Calculated properties

Re_i in Si (charge -1, spin 1, about Td symmetry, nucleus: Si with 4 Si at 2.35 to 2.38 Å and 1 Re at 2.71 Å, 2.71 Å from the atom with the most spin, mean of 6 alike) was studied in r2SCAN on HSE06 geometries (remark: sensitive to the k-mesh), where its ∫(ρ↑ − ρ↓) dV over the atom's Voronoi cell equals 0.008 electrons. V_Si–C_Si in 4H-SiC (4H polytype, charge -2, spin 1, on the hexagonal site of Si and the quasi-cubic site of Si, about C1 symmetry, nucleus: Si with 4 C at 1.87 to 1.91 Å, 1.89 Å from the atom with the most spin, mean of 2 alike) was studied in PBEsol on HSE06 geometries, where its ∫(ρ↑ − ρ↓) dV over the atom's Voronoi cell equals 0.012 electrons. H_i–H_i in o-HfO2 (Pca21) (charge +1, spin 1/2, about C1 symmetry, nucleus: Hf with 7 O at 2.03 to 2.27 Å, 4.65 Å from the atom with the most spin) was studied in HSE06 (remark: this charge is never the stable one; the electron may be partly the host's own), where its ∫(ρ↑ − ρ↓) dV over the atom's Voronoi cell equals 0.008 electrons, its local s-channel spin population (PAW-sphere projection) equals 0.001 electrons and its d-orbital spin population in the atom's PAW sphere equals 0.007 electrons. Within HSE06, F on O's site next to interstitial H in α-quartz SiO2 (P3221) (charge +1, spin 1/2, about C1 symmetry, nucleus: F with 2 Si at 1.73 to 1.79 Å, part of the defect, 3.77 Å from the atom with the most spin) (remark: this charge is never the stable one) is found to have a ∫(ρ↑ − ρ↓) dV over the atom's Voronoi cell of 0.000 electrons. O_i–C_N in beta-Si3N4 (charge 0, spin 1/2, on the N site with 3 Si at a mean 1.74 Å, about Cs symmetry, nucleus: Si with 4 N at 1.73 to 1.74 Å, 4.81 Å from the atom with the most spin, mean of 2 alike) was studied in PBEsol on HSE06 geometries, where its ∫(ρ↑ − ρ↓) dV over the atom's Voronoi cell equals 0.003 electrons.